First-principles data

We ran r2SCAN meta-GGA on an In atom (bonded to 6 O; 3.72 Å from the defect) at interstitial H (charge -1; as a hydroxyl; nearest metals Zn at 2.4 Å, Zn at 2.4 Å, Zn at 2.5 Å, Zn at 2.5 Å and Ga at 2.6 Å) in low-density a-InGaZnO4 (ρ = 4.75 g/cm³) (remark: such values missed their lab check, which had only other elements; a learned potential made the glass; it may ionize in a larger cell; metals trap two of the electrons, and in HSE06 such forms are almost never as stable as charge +1) and found that its quadrupole coupling constant C_Q of ¹¹⁵In is 233 MHz and its EFG tensor asymmetry is 0.86.